compound & space group & system & method & remark & result \\
\hline
gas-phase reaction Hf(CH3)2Cp2 + Si(OH)(OSiH3)3 → Hf(CH3)Cp2(OH) + Si(CH3)(OSiH3)3 & - & second reactant: a molecular model of a lone silanol; surface modeled: silica & transition-state theory with Eckart tunneling on PW6B95-D3(BJ)//ωB97X-D3(BJ) & not checked against measurements & log₁₀ of the second-order rate constant (cm³ molecule⁻¹ s⁻¹) in the infinite-pressure limit at 100 °C -25.3; log₁₀ of the second-order rate constant (cm³ molecule⁻¹ s⁻¹) in the infinite-pressure limit at 200 °C -24.1; log₁₀ of the second-order rate constant (cm³ molecule⁻¹ s⁻¹) in the infinite-pressure limit at 300 °C -23.2; log₁₀ of the second-order rate constant (cm³ molecule⁻¹ s⁻¹) in the infinite-pressure limit at 400 °C -22.6 \\
hydrogenated amorphous silicon nitride (a-SiN:H, 20 at.% H, Si$_{44}$N$_{62}$H$_{26}$ supercell) & - & one CO2 molecule, at one cell's lowest site, centred 2.61 Å from the nearest atom of the undisturbed glass, closest contact O to H 2.14 Å & r2SCAN+rVV10 & not checked against measurements; the glass is a bond-switching model; for the intact gas, which may also react with the glass & E$_{sol}$ (vs. free gas, < 0 if bound) -0.65 eV; zero-point energy (ZPE) contribution to the energy of solution 0.02 eV \\
disilicon dinitride oxide & No. 36 & Zn$_\text{Si}$ defect, net spin 2 μB at charge 0 and 1 μB at charge -1, in a metastable form at charge -1 & r2SCAN & this method missed its lab check & (0/-1) CTL above the VBM 0.69 eV; (0/-1) CTL below the CBM 4.94 eV \\
gaseous MoCl6⁺ & - & doublet, rearranged, cation of: molybdenum hexachloride & ωB97X-D3(BJ) & - & Hirshfeld charge of the molybdenum atom 0.69 e; min. signed Hirshfeld charge on one Cl atom 0.00 e; maximum Cl partial atomic charge (Hirshfeld) 0.14 e; Mo Hirshfeld spin population 0.76; lowest spin population on an individual chlorine atom from Hirshfeld analysis 0.00; highest chlorine atomic spin population (Hirshfeld) 0.09 \\
chain-C6 adsorbed on Si-terminated TaSi2(10-12) & - & chain-C6: a chain of bare carbon atoms & rev-vdW-DF2 & - & q$_{Bader}$(ads) -5.84 e; adsorption-induced work function change at a coverage of one adsorbate per 1.53 nm² 0.02 eV; highest-frequency harmonic mode of the adsorbate 1232 cm⁻¹ \\
gaseous Si(NH2)(NMe2) & - & name: amido(dimethylamido)silicon & binary-encounter-Bethe (BEB) theory on Hartree-Fock orbitals with an ωB97M-V threshold & not checked against measurements & total electron-impact ionization cross section at 70 eV 13.5 Å²; total electron-impact ionization cross section at 100 eV 13.0 Å²; total electron-impact ionization cross section at 200 eV 10.2 Å²; total electron-impact ionization cross section at 500 eV 5.94 Å²; total electron-impact ionization cross section at 1000 eV 3.59 Å² \\
indium gallium oxide (amorphous, 1 In per 1 Ga) & - & O atom (bonded to 3 In and 1 Ga; to 2 In and 1 Ga without the defect; 3.63 Å from the defect) at interstitial H (charge -1; as a hydroxyl; nearest metals Ga at 2.5 Å, Ga at 2.5 Å, Ga at 2.5 Å, In at 2.5 Å and Ga at 3.1 Å) & LAK on r2SCAN geometries & such values missed their lab check; a learned potential made the glass; metals trap two of the electrons, and in HSE06 such forms are almost never as stable as charge +1; includes a lasting rearrangement of the glass & ¹⁷O quadrupolar coupling constant C_Q 4.32 MHz \\
aqueous reaction HF + H8Si4 (SMILES [SiH2]1[SiH2][SiH2][SiH2]1) → SiH2F(SiH2SiH2SiH3) & - & undissociated molecules at 1 mol/L in pure water, no explicit solvent & LC-ωPBE-D3(BJ)/SMD//B3LYP-D4 & checked against only a few measurements; the continuum hydrates HF too weakly & reaction Gibbs energy Δ$_r$G at 25 °C -121.5 kJ/mol \\
pristine AlN(10$\bar{1}$0) & - & C atom (in C2H3O2; bonded to 3 H and C) of reacted acetic acid (split into C2H3O2 (on Al) and H (on N)), coverage 1.08 per nm² & r2SCAN+rVV10 & other products may be lower & d_C-H 1.09 Å; d(C–C) 1.49 Å; z coordinate relative to the highest non-hydrogen atom of the slab without adsorbate 3.6 Å \\
aqueous half-reaction [Cu(CO3)(H2O)4] + e⁻ ⇌ [Cu(CO3)(H2O)2]⁻ + 2 H2O & - & ligand, in any protonation state: carbonate & r2SCAN-D4/SMD//B3LYP-D4 with no outer waters and a literature proton hydration energy & the same calculation in ωB97M-V/SMD missed its lab check; the method's mean absolute error on like measurements is 0.26 V & standard reduction potential vs. SHE -0.34 V \\
the gas-phase dissociative ionization e⁻ + Co(allyl)(CO) → Co(CO)⁺ + allyl + 2 e⁻ & - & - & CCSD(T)//ωB97X-D3(BJ) & not checked against measurements; a large triples correction & thermodynamic threshold (T = 0 K) 9.79 eV \\
bare (111) face of platinum & - & tetrakis(dimethylamido)hafnium adsorbed on a full inhibitor layer of ethanol (bound by EtOH → C2H5O* + ½ H2; 4.2 per nm²), less one molecule per cell,, 1.67 nm² cell & rev-vdW-DF2//r2SCAN+rVV10 & not checked against measurements & non-dissociative adsorption energy (negative if bound) -1.15 eV \\
gas-phase reaction SiBr(OMe)3 → SiBr(OMe)2 + OMe & - & - & a collision-limit estimate on PBE0-D3(BJ) & not checked against measurements & log10 of the upper limit to the high-pressure-limit rate constant (s⁻¹) at 200 °C -32.4; log10 of the upper limit to the high-pressure-limit rate constant (s⁻¹) at 300 °C -23.3; log10 of the upper limit to the high-pressure-limit rate constant (s⁻¹) at 400 °C -16.9 \\
β-Ga2O3 & C2/m & As on O's site, on the O site with 4 Ga neighbours at a mean 2.01 Å, net spin 0 μB at charge +5 and 1 μB at charge +4 & DD-r2SCAN & it has rearranged away from the named sites; the same atoms are lower as another defect; one charge is never the lowest (negative U); an unsure charge correction; the host also self-traps holes; such barriers missed their lab check, and real ones can be far lower & classical thermal barrier for hole capture from the 1D configuration-coordinate model, starting charge state +4 0.18 eV \\
reaction W((CH3)3CN)* → W(CH3C(CH2)(CH3)N)* + H* on W(110) & - & - & harmonic transition-state theory on r2SCAN+rVV10//rev-vdW-DF2 & the same calculation in rev-vdW-DF2 missed its lab check on barriers; a bond is so stretched that an adsorbate may be little more than its pieces; a ligand is bound by another atom than usual; the barrier may be far too high, as the path may not begin at the reactant's lowest pose & 200 °C forward rate constant, log10(k/s⁻¹) 0.3; 300 °C forward rate constant, log10(k/s⁻¹) 2.5; 400 °C forward rate constant, log10(k/s⁻¹) 4.1 \\
clean C54-TiSi$_2$(001) & - & reaction [C4H7O]* + Ru(tmm)(CO)3 → [C4H7O]Ru(tmm)(CO)2* + CO (Ru(tmm)(CO)3 = tricarbonyl(trimethylenemethane)ruthenium) at a full inhibitor layer of butanal (bound by butanal → C4H7O* + H*; 3.8 per nm²), less one molecule per cell,, 1.57 nm² cell, gas at 10 Pa & transition-state theory on r2SCAN+rVV10 & not checked against measurements; a spectator ligand has slipped on or left its metal; the slab has a lower form; with estimated vibrations & decadic logarithm of the rate constant for release of the gaseous product from the surface in s⁻¹ at 250 °C 11.6; log10 of the reactive sticking probability at 250 °C -16.4 \\
rock-salt MgO supercell with 1 of its 16 Mg atoms replaced by Be & - & (111) film at +2% biaxial strain, space group Cm, pseudocubic axes a ≤ b ≤ c, single domain at 0 K and fixed strain & LDA & the same calculation in r2SCAN+rVV10 missed its lab check; r2SCAN+rVV10 misses the rise in permittivity seen in real (Be,Mg)O films & lowest principal static dielectric constant 10.2; intermediate principal static dielectric constant 10.4; largest principal zero-frequency dielectric constant 10.8 \\
alpha-alumina & - & H$_\text{i}$-O$_\text{i}$, charge 0, spin 1/2, about C1 symmetry, nucleus: H with 1 O at 1.00 Å, part of the defect, 2.29 Å from the atom with the most spin & DD-PBE0 on HSE06 geometries & this charge is never the stable one & isotropic hyperfine constant a of the ¹H nucleus -21.6 MHz; electron–nuclear dipolar coupling A$_{dip}$ of ¹H (A∥ = A$_{iso}$ + 2A_dip) 18.6 MHz; site spin magnetisation (Voronoi-cell integration) 0.009 electrons \\
amorphous Si$_3$N$_4$, surface groups: 4.3 NH$_2$/nm² + 4.3 NH/nm² & - & reaction N-H* + HfCl4 → N-HfCl3* + HCl at a full inhibitor layer of pivalic acid (bound by tBuCOOH + NH2* → C5H9O2* + NH3; 3.4 per nm²), less one molecule per cell,, 1.16 nm² cell, gas at 10 Pa & transition-state theory on r2SCAN+rVV10 & not checked against measurements; from a constrained structure, not a true saddle; its edge-sharing tetrahedra may be unusually reactive; one patch of a glass that a learned potential made; the slab has a lower form; the true top may be higher; with estimated vibrations & log10 of the net turnover frequency in s⁻¹ at 150 °C, neglecting competing reactions -9.2; log10 of the net turnover frequency in s⁻¹ at 250 °C, neglecting competing reactions -6.3; log10 of the net turnover frequency in s⁻¹ at 350 °C, neglecting competing reactions -5.5 \\
gas-phase reaction [BCl2(SMe)]2 → 2 BCl2(SMe) & - & - & r2SCAN-D4//PBE0-D3(BJ) & not checked against measurements & ΔH$_{diss}$ at 298 K 31.5 kJ/mol \\
amorphous mixed oxide of indium, gallium and zinc in the atomic proportions 5:1:3 & - & O atom (bonded to 1 In and 2 Zn; to 2 In and 2 Zn without the defect; 3.71 Å from the defect) at an O vacancy holding two H (charge +2; as one H on metal and a hydroxyl; the missing O was bonded to 2 In and 1 Zn; nearest metals In at 2.0 Å, In at 2.1 Å, Zn at 2.3 Å, In at 3.2 Å and Zn at 3.3 Å) & r2SCAN & such values missed their lab check; a learned potential made the glass & ¹⁷O quadrupolar coupling constant C_Q -3.56 MHz; EFG asymmetry parameter η 0.84 \\
ionizing electron–TeO(OH)$_2$ collision producing TeO(OH) + OH⁺ + 2e in the gas phase & - & - & PBE0-D3(BJ)//ωB97X-D3(BJ) & not checked against measurements & thermodynamic threshold (T = 0 K) 16.01 eV \\
HfRuGe & No. 189 & r2SCAN structure & HSE06 + Boltzmann transport with a constant relaxation time & the same calculation in r2SCAN missed its lab check on Hall coefficients for a constant mean free path; a component's sign depends on the scattering that is assumed; so anisotropic that a polycrystal's value can lie far from the mean & ordinary low-field Hall coefficient R$_H$ for B ∥ a at 295 K (negative for electrons) 0.069 ×10⁻¹⁰ m³/C; ordinary Hall resistivity per unit field ρ$_H$/B at 295 K for weak B along c (negative for electron-like conduction) -12.4 ×10⁻¹⁰ m³/C; ordinary ⟨R$_H$⟩ (295 K, B → 0, orientation average) -4.09 ×10⁻¹⁰ m³/C \\
gaseous Si(vinyl)⁻ & - & triplet, anion of: vinylsilicon & ωB97X-D3(BJ) & - & zero point energy (ZPE) 1.096 eV; lowest normal-mode frequency (harmonic) 287 cm⁻¹; max. harmonic vib. freq. 3166 cm⁻¹ \\
an adlayer of CH3C on Cu(111) & - & 0.9 nm² cell & optB88-vdW//rev-vdW-DF2 & - & E$_f$ per adsorbate at 7.8 nm⁻² (average, referenced to CH$_4$(g) and H$_2$(g)) 2.99 eV; E$_f$ per adsorbate at 8.9 nm⁻² (average, referenced to CH$_4$(g) and H$_2$(g)) 3.07 eV \\
InGaZnO$_4$ quenched into the amorphous state at 270 K ps⁻¹ & - & O atom (of a hydroxyl; neighbours Ga at 1.85 Å (which has 4 O), Ga at 1.99 Å (5 O); H at 0.982 Å; 0.98 Å from the defect) at interstitial H (charge +1; as a hydroxyl; nearest metals Ga at 2.3 Å, Zn at 2.5 Å, Zn at 2.6 Å, Ga at 2.6 Å and Zn at 2.8 Å) & HSE06 ΔSCF on r2SCAN geometries & a learned potential made the glass; includes a lasting rearrangement of the glass; without the cell's charged background, about 0.2 eV higher per unit of positive charge & O 1s chemical shift in binding energy, referenced to the average of all O sites in the defect-free film 1.65 eV \\
bare (010) surface of NiSi (space group Pnma, b < a and b < c) & - & surface Si atom (bonded to 4 Ni and Si, and to I of the adsorbate; 0.1 Å above the adsorbate-free surface's top heavy atom) beside reacted HI (split into I (on Si) and H (on Si)), coverage 0.89 per nm² & PBEsol ΔSCF on r2SCAN+rVV10 geometries & its lab check passed, but had no case like this; the thin slab distorts; the surface is metastable, as it has a lower form; other products may be lower & Si 2p3/2 BE (vs. E$_F$, one-point calibration to experiment) 99.83 eV; Si 2p3/2 core-level shift with respect to the substrate line 0.06 eV \\
2H-tungsten diselenide & - & O$_\text{Se}$-V$_\text{W}$, 2H polytype, at the measured lattice, charge 0, Cs symmetry, local vibrational mode: the highest of 4 & r2SCAN & the ground state's spin is unsure & mode kinetic energy fraction on the defect O 0.93; squared amplitude of the normalized mass-weighted eigenvector on a W atom 1.95 Å from the defect O 0.03; squared amplitude of the normalized mass-weighted eigenvector on a W atom 1.96 Å from the defect O 0.03; vibration angle of the defect's O atom with respect to the c-axis 34 deg \\
Si(100)-(2×1), with one F on each dimer atom & - & Cl atom (bonded to Si of the surface) of reacted HfCl4 (split into Cl3FHf (with F from the slab, on F) and Cl (on Si)), coverage 0.85 per nm² & PBEsol ΔSCF on r2SCAN+rVV10 geometries & not checked against measurements; other products may be lower & Cl 2p3/2 binding energy minus that of Cl bonded to Hf in gaseous HfCl$_4$ -1.16 eV \\
third transition state in the aqueous cleavage of the Si-N bond of Si(OH)3-NH2 (a cluster model of silicon nitride) by water & - & 6 further explicit waters, in pure water, associative path; at this point: 2 H transfers & ωB97M-V/SMD//B3LYP-D4 & - & Wiberg bond index of the Si–N bond to the leaving group 0.44; intrinsic atomic orbital (IAO) charge on the Si center 1.86 e; intrinsic atomic orbital (IAO) charge of the departing nitrogen -0.76 e \\
W at the Σ11(113)[1$\bar{1}$0] STGB in bcc Mo & - & substituting for Mo, 1.01 solute atoms per nm² & PBEsol + Landauer transport & the same calculation in r2SCAN missed its lab check on pure metals' clean boundaries; the solute hardly binds there; the solute's site lies off the boundary plane; may not be converged & change in specific resistance relative to the clean grain boundary 0.006 fΩ m²; specific resistance 0.823 fΩ m²; mean electron reflection probability 50.9 %; specific Landauer conductance (per unit area) 0.6185 ×10¹⁵ S/m² \\
[Zn(H$_2$O)$_6$]2+ (solvent: water) & - & octahedral, singlet & ωB97M-V/SMD//B3LYP-D4 with 12 explicit outer waters & - & mean total intrinsic atomic orbital (IAO) charge of the outer-shell waters 0.55 e \\